When AgCuAu₂Sn₂ (Cmme, orthorhombic) is calculated with BEEF-vdW, the calculated band gap is 0.00 eV.